SnAuPd4 [C2/m, No. 12], under uniaxial strain of -0.75% in the [001] direction | r²SCAN | d_max from Au to its first coordination shell 2.884 angstrom | mean transverse strain ε_trans 0.275 %
GaAuTe2 [P1, No. 1], -0.5% (001) biaxial strain | r²SCAN+D3(BJ) | d_max from Au to its first coordination shell 3.597 angstrom
AuRb2Cl [Cmcm, No. 63], under uniaxial strain of +1.2% in the [010] direction | HSE | d_max from Au to its first coordination shell 3.003 angstrom | mean transverse strain ε_trans -0.259 %
η-AuSn4 [Ccce] | r²SCAN | d_max from Au to its first coordination shell 2.902 angstrom
AuRb4I3 [Cmmm, No. 65] | r²SCAN | d_max from Au to its first coordination shell 3.591 angstrom
AuAg3La2Si4 [C222, No. 21], P = 3 GPa | r²SCAN | d_max from Au to its first coordination shell 2.574 angstrom | relative volume variation -2.697 %